Task: estimate the LAK result for PtPd₃Ge₂ (space group P6̄m2).
Answer: density of states within about 0.2 eV of the Fermi level 0.413 states/eV per atom

Task: estimate the DFT-LDA result for B2 NiMn (space group Pm3̄m).
Answer: net moment 2.05 μB per atom

Q: What does DFT-LDA give for PbSi8C (space group R3m) (remark: doubtful)?
A: The density of states within about 0.2 eV of the Fermi level is 0.117 states/eV per atom.

Q: What does r2SCAN meta-GGA give for PtAuAg₂ (space group R3̄m) (+2.4% uniaxial strain along [0001]) (remark: doubtful)?
A: The energy relative to the unstrained cell is 4.043 meV/atom.